Computed values

| Compound | Symmetry | Method | Theoretical energy band gap [eV] |
|---|---|---|---|
| C19H12N2O2S | P-1 | HSE06 hybrid DFT | 2.42 |